[PET-MAD-S 1.6 (machine-learned potential)] anti-rutile dititanium nitride(001), 7.5 Å film: surface energy = 2.94 J/m²
[DFT (PBEsol)] W2MoGeSi5 (Cm), (010) surface, 9.1 Å film: surface energy = 2.40 J/m²
[DFT (PBE)] Li2TaNbO6 (R-3), (11-20) surface, 5.2 Å film (remark: doubtful: it includes the strain energy of another functional's geometry): surface energy = 0.78 J/m²
[MACE-MPA-0 (machine-learned potential)] chromium gallium carbide MAX phase(101̄0) (P6₃/mmc), 7.4 Å film: surface energy = 2.38 J/m²
[DFT (PBE)] ZrTiN(100) (Pmn2₁), 7.8 Å film (remark: doubtful: it includes the strain energy of another functional's geometry): surface energy = 2.38 J/m²
[DFT (PBEsol)] hexagonal molybdenum phosphide(112̄0), 11.3 Å film (remark: doubtful: it includes the strain energy of another functional's geometry): surface energy = 2.68 J/m²
[MACE-MPA-0 (machine-learned potential)] Li₂ZnSi₃(112̄0) (P3m1), 4.1 Å film: surface energy = 0.69 J/m²
[SCAN] InGaPAs(112̄0) (R3m), 6.2 Å film (remark: doubtful: it includes the strain energy of another functional's geometry): surface energy = 0.70 J/m²
[DFT (r2SCAN)] RuNiCu(110) (I4mm), 3.7 Å film (remark: doubtful: it includes the strain energy of another functional's geometry): surface energy = 2.28 J/m²
[DFT (LDA)] Al4GeO8 (C2/m), (001) surface, 7.6 Å film (remark: doubtful: it includes the strain energy of another functional's geometry): surface energy = 1.74 J/m²
[DFT (r2SCAN)] HgZnSe₂(112̄0) (R3m), 8.3 Å film: surface energy = 0.23 J/m²
[MACE-MPA-0 (machine-learned potential)] In2AlAs3 (I-4m2), (100) surface, 8.5 Å film: surface energy = 0.48 J/m²
[CHGNet 0.3.0 (machine-learned potential)] HfZrO4 (Cmmm), (100) surface, 13.7 Å film: surface energy = 0.82 J/m²
[DFT (PBE)] hexagonal germanium dioxide(0001), 9.5 Å film (remark: doubtful: it includes the strain energy of another functional's geometry): surface energy = 0.68 J/m²
[PET-OMAD-S (machine-learned potential)] InSn(010) (C2/m), 6.8 Å film (remark: doubtful): surface energy = 0.41 J/m²
[DFT (PBEsol)] YTeCl(112̄0) (P6₃mc), 4.2 Å film: surface energy = 0.38 J/m²
[DFT (PBE)] YInP₂(112̄0) (R3̄m), 8.0 Å film: surface energy = 0.79 J/m²
[optB86b-vdW] PdZnAl₄(112̄0) (R3̄m), 8.3 Å film (remark: doubtful: it includes the strain energy of another functional's geometry): surface energy = 1.32 J/m²
[DFT (PBE)] orthorhombic PtSi (Pnma), (010) surface, 3.6 Å film: surface energy = 1.08 J/m²
[PET-MAD-S 1.6 (machine-learned potential)] NbWO4 (Cmmm), (010) surface, 7.0 Å film: surface energy = 1.34 J/m²
[DFT (PBE)] MgCdZn₂O₄(112̄0) (P3m1), 6.7 Å film: surface energy = 0.83 J/m²
[PW91] Mg2SSe (P3m1), (11-20) surface, 6.2 Å film (remark: doubtful: it includes the strain energy of another functional's geometry): surface energy = 0.49 J/m²
[DFT (r2SCAN)] BaIn₄(100) (I4/mmm), 7.4 Å film (remark: doubtful: it includes the strain energy of another functional's geometry): surface energy = 0.56 J/m²
[DFT (PBEsol)] Ga2PAs (P3m1), (11-20) surface, 4.0 Å film (remark: doubtful: it includes the strain energy of another functional's geometry): surface energy = 0.56 J/m²
[PET-OMAD-S (machine-learned potential)] In₂GaN₃(100) (Cmc2₁), 15.6 Å film: surface energy = 1.54 J/m²
[SevenNet-0 (machine-learned potential)] Zr₂Ta₃(0001) (R3̄m), 14.6 Å film: surface energy = 1.82 J/m²
[DFT (PBE)] CuAl2-type chromium diantimonide(101), 4.3 Å film: surface energy = 0.40 J/m²
[EAM (force field)] TiW4 (C2/m), (100) surface, 12.9 Å film: surface energy = 3.16 J/m²
[DFT (PBE)] Cd₂SeTe(112̄0) (P3m1), 8.9 Å film (remark: doubtful: it includes the strain energy of another functional's geometry): surface energy = 0.16 J/m²
[MS2] Cu₃Sn(0001) (P6₃/mmc), 8.5 Å film (remark: doubtful: it includes the strain energy of another functional's geometry): surface energy = 1.23 J/m²
[DFT (PBE)] dinickel silicide(010) (Pnma), 3.7 Å film (remark: doubtful: it includes the strain energy of another functional's geometry): surface energy = 2.00 J/m²
[optB88-vdW] B2 TiZn (Pm-3m), (110) surface, 4.4 Å film: surface energy = 1.76 J/m²